DFT results

formation of CH3C(CH3)OH* and H* from CH3CH(CH3)OH* on the Ru(0001) slab with EtCp preadsorbed at a surface density of 1.9 nm⁻², 1.59 nm² cell | RPBE//rev-vdW-DF2 (remark: any barrier to entering the layer is left out) | apparent activation energy relative to the gas-phase reactant 1.76 eV
the reaction N2H4* → 2 NH2* on Mo(110) precovered with 1.7 PhEt per nm², 1.75 nm² cell, PhEt: ethylbenzene | r2SCAN+rVV10//rev-vdW-DF2 (remark: the same calculation in rev-vdW-DF2 missed its lab check on clean surfaces' barriers; the search may have missed a lower arrangement of the layer; any barrier to entering the layer is left out) | apparent activation energy relative to the gas-phase reactant -0.99 eV
dissociation of adsorbed C2H2 into 2 adsorbed CH on Ir(111) at a B precoverage of 23.3 nm⁻², 1.03 nm² cell | r2SCAN+rVV10//rev-vdW-DF2 (remark: the same calculation in rev-vdW-DF2 missed its lab check on clean surfaces' barriers; the saddle has no imaginary mode on a rigid slab; the surface itself rearranges; the layer rearranges into a higher form than its reference, and a lower one may exist; the search may have missed a lower arrangement of the layer) | apparent activation energy relative to the gas-phase reactant -2.83 eV
reaction Rh(acac)(CO)2* → Rh(CO)2* + acac* on Rh(111) precovered with 5.1 O per nm², 1.57 nm² cell, acac: acetylacetonate | RPBE//rev-vdW-DF2 (remark: the barrier may be too high, as the path starts above the reactants' lowest state) | apparent activation energy relative to the gas-phase reactant 1.40 eV | ETS(covered) − ETS(clean), both relative to the gas phase 1.17 eV
dissociation of adsorbed SiFI3 into SiFI2* and I* on Si-terminated t-MoSi2(112) (tetragonal) | rev-vdW-DF2 (remark: this method missed its lab check) | apparent activation energy relative to the gas-phase reactant -1.83 eV